Calculated properties

ZnAu2Mn (Fm-3m) | r2SCAN meta-GGA | bulk modulus: 126 GPa
CeCm5N6 (C2/m) | r2SCAN meta-GGA | plasma frequency: 2.13 eV | rms Fermi velocity: 3.45 ×10⁵ m/s | resistivity times mean free path: 40.0 ×10⁻¹⁶ Ω m² | lowest plasma frequency: 0.83 eV | highest plasma frequency: 2.55 eV | resistivity times mean free path along best axis: 27.8 ×10⁻¹⁶ Ω m²